Simulation summary

[r2SCAN+U] Ni2Te3O8 (C2/c): Bader partial charge averaged over Ni sites = 1.38 e, Bader partial charge averaged over Te sites = 2.36 e, Bader partial charge averaged over O sites = -1.23 e
[DFT-r2SCAN] tetragonal Pd5AgAs (P4/mmm, No. 123): Bader partial charge averaged over Pd sites = -0.08 e, Bader partial charge averaged over Ag sites = 0.11 e, Bader partial charge averaged over As sites = 0.28 e
[r2SCAN+rVV10] monoclinic Ra4Pd (P2/m, No. 10): Bader partial charge averaged over Ra sites = 0.44 e, Bader partial charge averaged over Pd sites = -1.76 e
[DFT-r2SCAN] monoclinic PtAu8Zn2 (C2/m, No. 12): Bader partial charge averaged over Pt sites = -0.15 e, Bader partial charge averaged over Au sites = -0.16 e, Bader partial charge averaged over Zn sites = 0.70 e